First-principles data

rSCAN run on CsRbLi₂Br₄ (#38) finished: conduction-band effective mass = 0.39 m0
PET-OMat-S (machine-learned potential) run on TiPtAu2 (P4/mmm) finished: wavenumber of the lowest-lying optical phonon at the Brillouin zone centre (negative if imaginary) = 50.79 cm⁻¹